Q: What does r2SCAN+rVV10 give for a substrate-free HfO<sub>2</sub> film 8 cation layers thick, cut parallel to the (100) plane of the tetragonal P42/nmc crystal (HF adsorbed on both surfaces at 1 per 37 Å² each, indexed to lattice parameters 3.6, 3.6 and 5.2 Å) (remark: not checked against measurements; it may have no barrier to the lower form; only metastable)?
A: The change from the bulk in the spacing between cation layers 1 and 2 (counted from the surface, mean of both faces) is -18.7 %, the change from the bulk in the spacing between cation layers 2 and 3 (counted from the surface, mean of both faces) is 13.7 %, the change from the bulk in the spacing between cation layers 3 and 4 (counted from the surface, mean of both faces) is -8.0 % and the change from the bulk in the spacing between cation layers 4 and 5 (counted from the surface, mean of both faces) is 7.7 %.

Task: estimate the r2SCAN+rVV10 result for a free-standing (100) film of 8 cation layers cut from tetragonal (P42/nmc) ZrO2 (indexed on a 3.6 × 3.6 × 5.2 Å cell, with 3 NH3 taken up on each face per 37 Å² cell) (remark: not checked against measurements).
Answer: change from the bulk in the spacing between cation layers 1 and 2 (counted from the surface, mean of both faces) -15.1 %, change from the bulk in the spacing between cation layers 2 and 3 (counted from the surface, mean of both faces) 10.9 %, change from the bulk in the spacing between cation layers 3 and 4 (counted from the surface, mean of both faces) -6.2 % and change from the bulk in the spacing between cation layers 4 and 5 (counted from the surface, mean of both faces) 5.7 %

Task: estimate the r2SCAN+rVV10 result for a free-standing (001) film of 10 cation layers cut from rutile (P42/mnm) TiO2 (bare) (remark: this method missed its lab check).
Answer: change from the bulk in the spacing between cation layers 1 and 2 (counted from the surface, mean of both faces) -44.8 %, change from the bulk in the spacing between cation layers 2 and 3 (counted from the surface, mean of both faces) 39.5 %, change from the bulk in the spacing between cation layers 3 and 4 (counted from the surface, mean of both faces) -28.5 %, change from the bulk in the spacing between cation layers 4 and 5 (counted from the surface, mean of both faces) 27.5 % and change from the bulk in the spacing between cation layers 5 and 6 (counted from the surface, mean of both faces) -24.4 %

Q: What does r2SCAN+rVV10 give for an unsupported (011) nanosheet comprising 8 cationic layers of m-Hf<sub>0.5</sub>Zr<sub>0.5</sub>O<sub>2</sub> (P21/c) (alternating Hf and Zr planes, in-plane lattice parameters relaxed, as-cut areas used, clean surfaces) (remark: this method missed its lab check)?
A: The change from the bulk in the spacing between cation layers 1 and 2 (counted from the surface, mean of both faces) is -17.3 %, the change from the bulk in the spacing between cation layers 2 and 3 (counted from the surface, mean of both faces) is 6.0 %, the change from the bulk in the spacing between cation layers 3 and 4 (counted from the surface, mean of both faces) is -3.0 % and the change from the bulk in the spacing between cation layers 4 and 5 (counted from the surface, mean of both faces) is 1.6 %.

Q: What does r2SCAN+rVV10 give for an isolated GaN(100) slab of 4 cation planes built from the B1 (Fm-3m) phase (clean surface) (remark: this method missed its lab check)?
A: The change from the bulk in the spacing between cation layers 1 and 2 (counted from the surface, mean of both faces) is -2.7 % and the change from the bulk in the spacing between cation layers 2 and 3 (counted from the surface, mean of both faces) is 1.0 %.

Task: estimate the r2SCAN+rVV10 result for an isolated AlN(10-10) slab of 6 cation planes built from the P6_3mc wurtzite phase ((2×1) surface cell of 31 Å², 3 H<sub>2</sub>O adsorbed per side) (remark: not checked against measurements).
Answer: change from the bulk in the spacing between cation layers 1 and 2 (counted from the surface, mean of both faces) 0.5 %, change from the bulk in the spacing between cation layers 2 and 3 (counted from the surface, mean of both faces) 0.1 % and change from the bulk in the spacing between cation layers 3 and 4 (counted from the surface, mean of both faces) 0.0 %

Q: What does r2SCAN+rVV10 give for a freestanding corundum-type Al<sub>2</sub>O<sub>3</sub> (α phase, R-3c) nanosheet with (11-20) faces and a thickness of 8 cation layers (4.8 x 4.8 x 13.0 Å reference cell for hkl, uncovered surfaces) (remark: this method missed its lab check)?
A: The change from the bulk in the spacing between cation layers 1 and 2 (counted from the surface, mean of both faces) is -0.7 %, the change from the bulk in the spacing between cation layers 2 and 3 (counted from the surface, mean of both faces) is 0.3 %, the change from the bulk in the spacing between cation layers 3 and 4 (counted from the surface, mean of both faces) is 0.0 % and the change from the bulk in the spacing between cation layers 4 and 5 (counted from the surface, mean of both faces) is 0.0 %.

Task: estimate the r2SCAN+rVV10 result for a freestanding (110)-oriented cubic fluorite CeO<sub>2</sub> (Fm-3m) film 8 cation layers thick (adsorbate: O as peroxide, atoms added per face per cell: 2, cell area: 42 Å²) (remark: not checked against measurements).
Answer: change from the bulk in the spacing between cation layers 1 and 2 (counted from the surface, mean of both faces) -5.0 %, change from the bulk in the spacing between cation layers 2 and 3 (counted from the surface, mean of both faces) 2.3 %, change from the bulk in the spacing between cation layers 3 and 4 (counted from the surface, mean of both faces) -0.7 % and change from the bulk in the spacing between cation layers 4 and 5 (counted from the surface, mean of both faces) 0.6 %